Calculated properties

Calculations on lithium cuprate(103) surface in Immm (top layer Li, then O) with r2SCAN meta-GGA yield an energy of the lowest unoccupied surface state below the CBM of 0.72 eV and a directionally averaged tensile surface stress of 2.0 N/m. Calculations on a self-trapped hole in CdZnSe2 in P3m1 with r²SCAN+rVV10 (remark: no self-trapped carrier was found) yield a polaron self-trapping energy of 0.00 eV. With HSE06 hybrid DFT, we obtain for Si on La's site next to Si on La's site in hexagonal La2O3 in P-3m1 (remark: the host may rearrange around Si_La–Si_La(-2)) a (−2/0) level relative to the valence band maximum of 4.55 eV and a (−2/0) level's depth below the conduction band minimum of 0.76 eV. Calculations on L12 TaCo3(111) surface in Pm-3m (top layer TaCo3, then TaCo3) with r2SCAN meta-GGA yield a magnetic moment within the atomic spheres of the uppermost Co atoms of 1.42 Bohr magnetons. Calculations on the F-N pair (F(O)–N(O)) in rutile stannic oxide in P4_2/mnm with r2SCAN meta-GGA (remark: F_O–N_O(+6) can rearrange into a lower defect; F_O–N_O(+6) may not be converged; the host may rearrange around F_O–N_O(+6); N_O(+5) can rearrange into a lower defect; N_O(+5) may not be converged; the host may rearrange around N_O(+5)) yield a binding energy Eb (F(O)• + N(O)••••• ⇌ (F(O)–N(O))••••••, positive means attraction) of -1.24 eV. With HSE06 hybrid DFT, we obtain for W2MoSe6(0001) surface in P3m1 (top layer Se, then W, Se and Se, from the bulk band edges) an EA of 3.79 eV. With r²SCAN with HSE06 band edges, we obtain for Mg3ZnO4 in Pmmm (remark: only lower bounds) a p-type pinning level above the valence band edge of 0.12 eV and an n-type doping limit (E_CBM − EF) of 1.12 eV. With r²SCAN+rVV10 with HSE06 band edges, we obtain for Br substituting for Se in K4GeSe4 in P-43n (24i Wyckoff site with reduced coordinates (0.1, 0.35, 0.61)) a number of unpaired electrons per defect of charge +1 of 0.00, a number of unpaired electrons per defect of charge 0 of 1 and a number of unpaired electrons per defect of charge -1 of 0.00. Calculations on CaMgAg(001) surface in Pnma (top layer Mg, then Ag) with r2SCAN meta-GGA yield a surface energy γ of 0.88 J/m^2. With r²SCAN+rVV10 with HSE06 band edges, we obtain for Al on Zr's site in 1T-ZrS2 in P-3m1 (in the growth that favours it most) (remark: further charges may be stable) an E_f(q = +1, EF = E_VBM) of 1.45 eV and an E_f(q = -1, EF = E_VBM) of 1.90 eV. Calculations on La3BiO7(110) surface in Cmcm (top layer half a layer of La2Bi2, then 3 O, from the bulk band edges) with HSE06 hybrid DFT yield an EA of 2.47 eV. With HSE06 hybrid DFT, we obtain for ZnSnAsP(011) surface in I2_12_12_1 (top layer half a layer of As, then Zn, from the bulk band edges) an EA of 3.72 eV. Calculations on the (111) surface of NbFe4Ru in F-43m (ending in Nb over Fe) with r2SCAN meta-GGA yield a WF of 4.18 eV. With r²SCAN+rVV10, we obtain for TlYI4 in C2/m an exfoliation energy of 10.7 meV Å⁻², an E_exf of 68 meV/atom and a depth of the monolayer valence band maximum below the vacuum level of 6.09 eV. With r2SCAN meta-GGA, we obtain for La3Pd2CuIn3(11-21) surface in P-62m (top layer 2 Pd, then 2 La) a WF of 3.21 eV. With r²SCAN+rVV10 with HSE06 band edges, we obtain for a vanadium vacancy in Cu6NbVTe8 in P-42m (remark: further charges may be stable) a (−1/0) level relative to the valence band maximum of 0.67 eV, a (−1/0) level's depth below the conduction band minimum of 0.68 eV, a (−2/−1) level relative to the valence band maximum of 1.00 eV and a (−2/−1) level's depth below the conduction band minimum of 0.35 eV. Calculations on dithallium tritelluride(100) surface in C2/c (top layer Te, then Tl and, on the other side, top layer Tl, then Te) with r²SCAN+rVV10 yield a mean E_surf of 0.37 J/m^2 and a mean surface stress (fxx + fyy)/2 (tension positive) of 0.3 N/m. Calculations on Cl substituting for O in C18H15CrNO3 in P-1 (2i Wyckoff site with reduced coordinates (0.41, 0.1, 0.03)) with r²SCAN+rVV10 with HSE06 band edges yield a number of unpaired electrons per defect of charge +1 of 0.00, a number of unpaired electrons per defect of charge 0 of 1 and a number of unpaired electrons per defect of charge -1 of 0.00. Calculations on Ti on Hf's site next to interstitial F in monoclinic HfO2 in P21/c with HSE06 hybrid DFT (remark: Ti_Hf–F_i can rearrange into a lower defect) yield a total magnetic moment in charge state -1 of 0 Bohr magnetons, a total magnetic moment in charge state -2 of 1 Bohr magnetons and a total magnetic moment in charge state -3 of 2 Bohr magnetons. With HSE06 hybrid DFT, we obtain for uranyl iodate(010) surface in P2_1/c (top layer O, then I, from the bulk band edges) an EA of 4.58 eV. With r2SCAN meta-GGA, we obtain for RuAl2(001) surface in I4/mmm (top layer Al, then Ru) a surface relaxation Δz of the outer Al atoms (relative to the slab center, outward positive) of -0.07 angstrom. With r²SCAN with HSE06 band edges, we obtain for Cd substituting for Ag in silver cobalt oxide in P6_3/mmc (on the 2a site, fractional coordinates 0, 0, 0) (remark: further charges may be stable) a number of unpaired electrons per defect of charge +1 of 0.00 and a number of unpaired electrons per defect of charge 0 of 1. Calculations on a neutral Ho vacancy in HoCuSb2 in P4/nmm (Ho-rich) with r2SCAN meta-GGA yield a formation enthalpy of 3.74 eV. With r²SCAN with HSE06 band edges, we obtain for interstitial S in CdZn3S4 in P-43m (under the most favorable growth conditions for the defect) an E_f(q = +2, EF = E_VBM) of 0.81 eV, an E_f(q = +1, EF = E_VBM) of 1.32 eV, an E_f(q = 0, EF = E_VBM) of 2.00 eV, an E_f(q = -1, EF = E_VBM) of 5.08 eV and an E_f(q = -2, EF = E_VBM) of 8.17 eV. With HSE06 hybrid DFT, we obtain for interstitial O in Ba3Sc4O9 in R-3m a (+1/+2) level relative to the valence band maximum of 0.40 eV, a (+1/+2) level's depth below the conduction band minimum of 4.55 eV, a (0/+1) level relative to the valence band maximum of 0.44 eV, a (0/+1) level's depth below the conduction band minimum of 4.52 eV, a (−2/0) level relative to the valence band maximum of 1.87 eV and a (−2/0) level's depth below the conduction band minimum of 3.09 eV. With r2SCAN meta-GGA, we obtain for Zr3PdPt2In2Ga(011) surface in Amm2 (top layer half a layer of In, then ZrIn and, on the other side, top layer half a layer of In, then Pt) a mean E_surf of 1.69 J/m^2 and a mean surface stress (fxx + fyy)/2 (tension positive) of 1.9 N/m. With r²SCAN with HSE06 band edges, we obtain for Si substituting for Ga in Sr5Ga6O14 in P2_1/c (4e site at (0.39, 0.06, 0.21), most favorable growth conditions for the defect) a formation energy (EF = Eg/2) of -0.24 eV. With r2SCAN meta-GGA, we obtain for Sr11In3Ga4(110) surface in Fm-3m (top layer 2 In, then 2 Sr and 4 Sr) a surface energy γ of 0.51 J/m^2. Calculations on Bi2Cu2O2TeS(100) surface in P4mm (top layer BiCuOS, then BiCuOTe, from the bulk band edges) with r2SCAN meta-GGA yield an EA of 3.82 eV. Calculations on BaSrTeSe(10-11) surface in R3m (top layer half a layer of Ba, then Se, from the bulk band edges) with r²SCAN+rVV10 yield an EA of 1.53 eV. With r2SCAN meta-GGA, we obtain for the (111) surface of Mg(NO3)2 in Pa-3 (ending in 3 O over N3O3) an occupied surface-state energy relative to the VBM of 0.23 eV, an energy of the lowest unoccupied surface state below the CBM of 0.28 eV and a directionally averaged tensile surface stress of 0.2 N/m. Calculations on Te vacancy in Cu2Al2Te3Se in C2 (site 2a at 0 0.74 0) with DD-RSH-CAM (remark: further charges may be stable) yield a (0/+2) level relative to the valence band maximum of 0.35 eV, a (0/+2) level's depth below the conduction band minimum of 2.13 eV, a (−2/0) level relative to the valence band maximum of 1.66 eV and a (−2/0) level's depth below the conduction band minimum of 0.82 eV.